{"formula": "Mg2Sn2Se3Te", "sg": "Cm", "xc": "MS0", "electron band mass [m_e]": 0.28}
{"formula": "Ga2Al2PSb2As", "sg": "C2", "xc": "HSE06", "remark": "doubtful", "electron band mass [m_e]": 0.14}
{"formula": "Na2TlInF6", "sg": "R3", "xc": "LDA", "electron band mass [m_e]": 0.81}
{"formula": "Ga2Te2S", "sg": "Cc", "xc": "r2SCAN", "electron band mass [m_e]": 0.42}
{"formula": "Al2SSe2", "sg": "Imm2", "xc": "PBEsol", "electron band mass [m_e]": 0.37}
{"formula": "LuTi2TaO8", "sg": "I-4m2", "xc": "mTASK", "electron band mass [m_e]": 1.01}
{"formula": "TlGaAlP3", "sg": "P3m1", "xc": "SCAN+rVV10", "electron band mass [m_e]": 0.10}
{"formula": "Pb3ZnSeTe3", "sg": "Amm2", "xc": "r2SCAN", "electron band mass [m_e]": 0.23}
{"formula": "BaCaHgF6", "sg": "Imm2", "xc": "r2SCAN+D4", "electron band mass [m_e]": 0.74}
{"formula": "Cd2MgZn3Te6", "sg": "P1", "xc": "PBEsol+D3", "electron band mass [m_e]": 0.09}
{"formula": "Be2Zn3CdSeS3Te2", "sg": "P1", "xc": "HSE06", "electron band mass [m_e]": 0.20}
{"formula": "In2Ga3PAs4", "sg": "R3m", "xc": "HSE06", "electron band mass [m_e]": 0.05}